Formula & Symmetry & Case & Method & Remark & Defect formation energy [eV] \\
\hline
Sc$_{3}$AlN$_{4}$ & C2/m, #12 & neutral Sc-site vacancy (VSc) (site 1 of 2), 32-atom cell, from the pure elements & WC & doubtful: it includes the strain energy of another functional's geometry & 9.41 \\
Tl$_{2}$O (thallous oxide) & - & neutral O-site vacancy (VO) in a sheet, 36-atom cell, O-rich & r²SCAN & - & 2.56 \\
Hf$_{3}$ZrO$_{8}$ & P$\bar{4}$2m, #111 & neutral Hf-site vacancy (VHf) (site 2 of 2), 24-atom cell, from the pure elements & r²SCAN & - & 17.07 \\
YSc$_{2}$N$_{3}$ & Pmmm, #47 & neutral Y antisite on the Sc site (YSc) (site 2 of 3), 24-atom cell, from the pure elements & GGA-PBEsol & - & 0.86 \\
In$_{2}$GaSbAs$_{2}$ & P3m1, #156 & neutral Ga-site vacancy (VGa) (next to 1 As and 3 Sb), 48-atom cell, from the pure elements & PET-OMat-S (machine-learned potential) & - & 2.10 \\
MoVS$_{2}$Te$_{2}$ & P3m1, #156 & neutral Mo antisite on the vanadium site (Mo$_{\mathrm{V}}$), 24-atom cell, from the pure elements & PBE+D3(BJ) & - & 0.38 \\
LiSb & P4/mmm, #123 & neutral Sb interstitial (Sb$_{\mathrm{i}}$), 32-atom cell, Li-rich & rSCAN & doubtful: it includes the strain energy of another functional's geometry & 2.90 \\
C15 ZrW$_{2}$ & - & neutral W antisite on the Zr site (WZr), 24-atom cell, W-rich & GGA-PBE & - & 1.24 \\